isolated neutral Br–Bi diatomic system, lowest state found, E(AB) − E(A) − E(B) by scalar-relativistic PBE0 (remark: not checked against measurements; lacks spin-orbit coupling, which matters here) → interaction energy (1.8 Å apart) 7.985 eV, interaction energy (2 Å apart) 1.466 eV, interaction energy (2.2 Å apart) -1.431 eV, interaction energy (2.4 Å apart) -2.526 eV